Computed values

When TeCl (C2/m) is calculated with r²SCAN+rVV10, the cell volume per atom is 29.4 Å³/atom.
When ordered Hf$_{0.875}$Ti$_{0.125}$O$_{2}$ (P1) is calculated with HSE06 hybrid DFT, the calculated density is 9.73 g/cm^3 and the energy above the convex hull of competing phases is 46 meV/atom.
We ran r²SCAN+rVV10 on Sb2TeI (R-3m) and found that its calculated energy band gap is 0.36 eV.
When MnCo$_{3}$Si$_{4}$ (R3) is calculated with r2SCAN meta-GGA, the shear modulus is 140 GPa and the Young's modulus of elasticity is 349 GPa.
We ran r2SCAN meta-GGA on tetragonal CsN3 (I4/mcm) and found that its calculated density is 3.32 g/cm^3, its energy above the convex hull of competing phases is -14 meV/atom and its cohesion energy is 3.95 eV/atom. Experimentally, it has a density of 3.5 g/cm³ (approximate).
We ran HSE06 with spin-orbit coupling on ZnHfN2 (P3m1) and found that its HSE06 band gap including spin-orbit coupling is 3.31 eV, its HSE06 spin splitting at the valence band maximum is 0.000 meV, its linear spin-splitting coefficient at the valence band maximum (HSE06) is 0.02 eV Å, its HSE06 Rashba fraction of the VBM spin texture is 0.00 %, its conduction-band-edge spin splitting calculated with HSE06 is 23 meV and its HSE06 VBM valley splitting is 0.000 meV.
We ran r2SCAN meta-GGA on Mg$_{2}$Rh$_{5}$BeB$_{2}$ (P4/mbm) and found that its net magnetization is 0.00 Bohr magnetons per atom.
When Lu$_{2}$FeAl$_{3}$(01-12) (R-3m) is calculated with r2SCAN meta-GGA, the γ$_{surf}$ is 1.59 J/m².